DFT results

Fr$_{2}$U$_{3}$S$_{8}$ (francium uranium sulfide) (C2/m); r2SCAN+rVV10 shifted to the HSE06 gap; refractive index at 589 nm normal to the bc plane 2.30; refractive index along the b axis at 589 nm 2.35; c-axis refractive index at 589 nm 2.77
gamma''-NbNi3 (I4/mmm); r2SCAN; volume-specific absorption cross-section σ$_{abs}$/V of a small sphere in H₂O (400–700 nm) 7.1 μm²/μm³; volume-specific absorption cross-section σ$_{abs}$/V of a small sphere in H₂O (700–1350 nm) 2.8 μm²/μm³
Sc$_{4}$Rh$_{12}$P (scandium rhodium phosphide) (Im$\bar{3}$m); r2SCAN; elastic tensor component C$_{11}$ 286 GPa; elastic tensor component C$_{12}$ 163 GPa; elastic tensor component C$_{44}$ 79.0 GPa
Li2USn3Se6 (C2/m), 119Sn Mössbauer spectrum; r2SCAN+rVV10; ⟨δ⟩ relative to CaSnO$_{3}$ or SnO$_{2}$ 3.89 mm/s
SrCa$_{2}$LaPd intermetallic (P4/mmm); r2SCAN; Sr 4d projected DOS at the Fermi level (states/eV per Sr atom) 0.63; Ca 3d projected DOS at the Fermi level (states/eV per Ca atom) 0.31; La 5d projected DOS at the Fermi level (states/eV per La atom) 0.84; La 4f projected DOS at the Fermi level (states/eV per La atom) 0.085; Pd 4d projected DOS at the Fermi level (states/eV per Pd atom) 0.058
PaCu$_{2}$Sn intermetallic (P6$_{3}$/mmc); r2SCAN; colour parameter L* 75; CIELAB a* (+ red, − green) 4; b* value 2; CIELAB chroma C* 5
antiperovskite Mn$_{3}$PdN (Pm$\bar{3}$m); r2SCAN; elastic tensor component C$_{11}$ 243 GPa; elastic tensor component C$_{12}$ 81.9 GPa; elastic tensor component C$_{44}$ 73.7 GPa
FePtP (iron platinum phosphide) (P4/nmm); r2SCAN; elastic tensor component C$_{11}$ 223 GPa; elastic tensor component C$_{12}$ 112 GPa; elastic tensor component C$_{13}$ 99.9 GPa; elastic tensor component C$_{33}$ 291 GPa; elastic tensor component C$_{44}$ 13.0 GPa; elastic tensor component C$_{66}$ 74.8 GPa
CuTiSn2S5 (Cmc21); r2SCAN+rVV10; ⟨V$_{Bader}$⟩(Cu) 12.6 Å^3; ⟨V$_{Bader}$⟩(Ti) 9.1 Å^3; ⟨V$_{Bader}$⟩(Sn) 20.4 Å^3; ⟨V$_{Bader}$⟩(S) 23.9 Å^3
Nb$_{5}$Se$_{2}$S$_{2}$ (C2/m); r2SCAN; ε$_{2}$^inter(3 eV) 14; ε$_{2}$^inter(5 eV) 8.0
NaAgPdF$_{6}$ (sodium silver palladium fluoride) (P$\bar{3}$1c); r2SCAN; CBM effective mass 3.50 m_0
Sr$_{2}$FeF$_{6}$ (strontium iron fluoride) (P2$_{1}$/c); r2SCAN+U; ΔE$_{f}$ -3.6 eV per atom